Computed values

alpha-GaN, Ca–P complex (CaGa–PN), total magnetic moment 0 μB for q = +3 and 1 μB for q = +2, metastable configuration at q = +3
functional: hybrid DFT (HSE06)
remark: it has rearranged away from the named sites; one charge is never the lowest (negative U); the same atoms are lower as another defect; such values missed their lab check
emission FWHM at 0 K for electron capture in charge state +3: 0.39 eV

hexagonal La2O3 (P-3m1), C on O's site, net spin 1 μB at charge +1 and 2 μB at charge 0, in a metastable form at charge +1
functional: DD-r2SCAN
remark: one charge is never the lowest (negative U); a lower electronic state was found; the host also self-traps holes; such values missed their lab check
luminescence band width at 0 K for capture of a hole by the defect with charge 0: 0.41 eV

rutile GeO2, Ru replacing Ge (RuGe), total magnetic moment 3 μB for q = +1 and 2 μB for q = 0
functional: DD-r2SCAN
remark: such values missed their lab check
emission FWHM at 0 K for electron capture in charge state +1: 0.56 eV
luminescence band width at 0 K for capture of a hole by the defect with charge 0: 0.55 eV

monoclinic Ga2O3, Bi replacing Ga (BiGa), 6-coordinate Ga site, mean Ga–O bond length 2.00 Å, spin-only moments 0 μB (charge +2) and 1 μB (charge +1)
functional: HISS
remark: the host also self-traps holes; such values missed their lab check
luminescence band width at 0 K for capture of a hole by the defect with charge +1: 0.60 eV

diamond cubic Si (Fd-3m, No. 227), Sb–Te complex (SbSi–TeSi), total magnetic moment 0 μB for q = +1 and 1 μB for q = 0
functional: HISS
remark: it has rearranged away from the named sites; depends on the cell's size; such values missed their lab check
luminescence band width at 0 K for capture of a hole by the defect with charge 0: 0.07 eV

wurtzite AlN (P63mc, No. 186), Ca–vacancy complex (CaAl–VN), total magnetic moment 1 μB for q = +1 and 0 μB for q = 0
functional: HISS
remark: such values missed their lab check
emission FWHM at 0 K for electron capture in charge state +1: 0.51 eV
luminescence band width at 0 K for capture of a hole by the defect with charge 0: 0.54 eV

4H-SiC, Ga–vacancy complex (GaSi–VSi), hh configuration (hexagonal Si site + hexagonal Si site), total magnetic moment 2 μB for q = -1 and 3 μB for q = -2
functional: HISS
remark: the same atoms are lower as another defect; the spin is unsure; may be a broken-symmetry spin state; the pair isn't bound at some charges; such values missed their lab check
emission FWHM at 0 K for electron capture in charge state -1: 0.33 eV
luminescence band width at 0 K for capture of a hole by the defect with charge -2: 0.34 eV

monoclinic HfO2 (P21/c), W on Hf's site next to a vacancy of O, on the O site with 3 Hf neighbours at a mean 2.08 Å, net spin 3 μB at charge -1 and 2 μB at charge -2
functional: hybrid DFT (HSE06)
remark: the spin is unsure; the host also self-traps holes; such values missed their lab check
luminescence band width at 0 K for capture of a hole by the defect with charge -2: 0.48 eV